Simulation summary

Compound  Functional  Remark  Result
β-Al0.5Ga1.5O3/β-AlIn0.25Ga0.75O3 on β-Al0.5Ga1.5O3(−201)  a dielectric-dependent hybrid with spin–orbit coupling  -  conduction band lineup (β-AlIn0.25Ga0.75O3 measured from β-Al0.5Ga1.5O3) 0.277 eV; computed Eg(β-Al0.5Ga1.5O3) 5.554 eV; computed Eg(β-AlIn0.25Ga0.75O3) 5.802 eV
In0.8125Al0.1875As0.875Sb0.125/In0.8125Ga0.1875As0.875Sb0.125 heterostructure (substrate: GaSb(001))  HSE06 with spin–orbit coupling  -  conduction band lineup (In0.8125Ga0.1875As0.875Sb0.125 measured from In0.8125Al0.1875As0.875Sb0.125) -0.207 eV; valence band lineup (In0.8125Al0.1875As0.875Sb0.125 measured from In0.8125Ga0.1875As0.875Sb0.125) -0.099 eV; computed Eg(In0.8125Al0.1875As0.875Sb0.125) 0.447 eV; computed Eg(In0.8125Ga0.1875As0.875Sb0.125) 0.141 eV
Na0.5Ag0.5NbO3/K0.5Na0.5SbO3 on Na0.5Ag0.5NbO3(001)  a dielectric-dependent hybrid with spin–orbit coupling  this method failed a lab check: barrier for electrons  conduction band lineup (K0.5Na0.5SbO3 measured from Na0.5Ag0.5NbO3) -1.292 eV
Al0.0625Ga0.9375As0.1875Sb0.8125/Al0.375Ga0.625As0.875Sb0.125 on InP(001)  HSE06 with spin–orbit coupling  -  conduction band lineup (Al0.375Ga0.625As0.875Sb0.125 measured from Al0.0625Ga0.9375As0.1875Sb0.8125) -0.162 eV; valence band lineup (Al0.0625Ga0.9375As0.1875Sb0.8125 measured from Al0.375Ga0.625As0.875Sb0.125) 0.592 eV; computed Eg(Al0.0625Ga0.9375As0.1875Sb0.8125) 0.694 eV; computed Eg(Al0.375Ga0.625As0.875Sb0.125) 1.123 eV
Al0.375In0.625As/In0.75Ga0.25As0.8125P0.1875 heterostructure (substrate: InP(001))  HSE06 with spin–orbit coupling  -  conduction band lineup (In0.75Ga0.25As0.8125P0.1875 measured from Al0.375In0.625As) -0.384 eV; valence band lineup (Al0.375In0.625As measured from In0.75Ga0.25As0.8125P0.1875) -0.135 eV; computed Eg(In0.625Al0.375As) 1.149 eV; computed Eg(In0.75Ga0.25As0.8125P0.1875) 0.630 eV
ZnTe/Zn0.8125Cd0.1875Te on ZnTe(001)  HSE06 with spin–orbit coupling  -  conduction band lineup (Zn0.8125Cd0.1875Te measured from ZnTe) -0.155 eV; valence band lineup (ZnTe measured from Zn0.8125Cd0.1875Te) -0.040 eV; computed Eg(ZnTe) 1.989 eV; computed Eg(Zn0.8125Cd0.1875Te) 1.794 eV
MgTe/CdTe heterostructure (substrate: Cd0.375Mg0.625Te(001))  HSE06 with spin–orbit coupling  -  conduction band lineup (CdTe measured from MgTe) -1.012 eV; valence band lineup (MgTe measured from CdTe) -0.706 eV; computed Eg(MgTe) 2.980 eV; computed Eg(CdTe) 1.262 eV
β-Ga2O3/β-Al0.5In0.25Ga1.25O3 heterostructure (substrate: β-Al0.5In0.25Ga1.25O3(−201))  a dielectric-dependent hybrid with spin–orbit coupling  -  conduction band lineup (β-Al0.5In0.25Ga1.25O3 measured from β-Ga2O3) 0.305 eV; computed Eg(β-Ga2O3) 4.977 eV; computed Eg(β-Al0.5In0.25Ga1.25O3) 5.127 eV
AlSb0.375As0.625/Ga0.125In0.875As heterostructure (substrate: InP(001))  HSE06 with spin–orbit coupling  -  conduction band lineup (Ga0.125In0.875As measured from AlSb0.375As0.625) -0.969 eV; valence band lineup (AlSb0.375As0.625 measured from Ga0.125In0.875As) -0.184 eV; computed Eg(AlAs0.625Sb0.375) 1.523 eV; computed Eg(In0.875Ga0.125As) 0.369 eV
Hg0.0625Zn0.9375Se0.1875Te0.8125/In0.375Al0.625P0.125Sb0.875 heterostructure (substrate: InAs(110))  HSE06 with spin–orbit coupling  this method failed a lab check: barrier for electrons  conduction band lineup (In0.375Al0.625P0.125Sb0.875 measured from Hg0.0625Zn0.9375Se0.1875Te0.8125) 0.126 eV
ZnTe0.4375S0.5625/ZnSe heterostructure (substrate: ZnSe(110))  HSE06 with spin–orbit coupling  -  conduction band lineup (ZnSe measured from ZnTe0.4375S0.5625) -0.310 eV; valence band lineup (ZnTe0.4375S0.5625 measured from ZnSe) 0.430 eV; computed Eg(ZnS0.5625Te0.4375) 2.204 eV; computed Eg(ZnSe) 2.323 eV
In0.375Ga0.625As0.8125Sb0.1875/In0.0625Al0.9375As0.875Sb0.125 heterostructure (substrate: InP(001))  HSE06 with spin–orbit coupling  -  conduction band lineup (In0.0625Al0.9375As0.875Sb0.125 measured from In0.375Ga0.625As0.8125Sb0.1875) 0.622 eV; valence band lineup (In0.375Ga0.625As0.8125Sb0.1875 measured from In0.0625Al0.9375As0.875Sb0.125) 0.439 eV; computed Eg(In0.375Ga0.625As0.8125Sb0.1875) 0.505 eV; computed Eg(In0.0625Al0.9375As0.875Sb0.125) 1.566 eV
In0.1875Ga0.8125As0.3125Sb0.6875/In0.375Ga0.625As0.3125Sb0.6875 on InAs(001)  HSE06 with spin–orbit coupling  -  conduction band lineup (In0.375Ga0.625As0.3125Sb0.6875 measured from In0.1875Ga0.8125As0.3125Sb0.6875) -0.036 eV; valence band lineup (In0.1875Ga0.8125As0.3125Sb0.6875 measured from In0.375Ga0.625As0.3125Sb0.6875) 0.013 eV; computed Eg(In0.1875Ga0.8125As0.3125Sb0.6875) 0.340 eV; computed Eg(In0.375Ga0.625As0.3125Sb0.6875) 0.318 eV
β-Al1.25In0.25Ga0.5O3/β-Ga2O3 heterostructure (substrate: β-Ga2O3(−201))  a dielectric-dependent hybrid with spin–orbit coupling  -  conduction band lineup (β-Ga2O3 measured from β-Al1.25In0.25Ga0.5O3) -0.778 eV; computed Eg(β-Al1.25In0.25Ga0.5O3) 5.958 eV; computed Eg(β-Ga2O3) 5.050 eV
PbHf0.5Sn0.5O3/PbSnO3 on PbSnO3(001)  a dielectric-dependent hybrid with spin–orbit coupling  this method failed a lab check: barrier for electrons  conduction band lineup (PbSnO3 measured from PbHf0.5Sn0.5O3) -0.792 eV
Ge0.875Sn0.125/ZnSe on Ge(110)  HSE06 with spin–orbit coupling  this method failed a lab check: barrier for electrons  conduction band lineup (ZnSe measured from Ge0.875Sn0.125) 0.233 eV